First-principles data

According to LDA, BaSrLa2Cu2S6 (space group Amm2) (remark: doubtful: it includes the strain energy of another functional's geometry) has an energy relative to the composition-weighted average of BaLaCuS3 and SrLaCuS3 in their Cmcm forms of 4.237 meV atom⁻¹.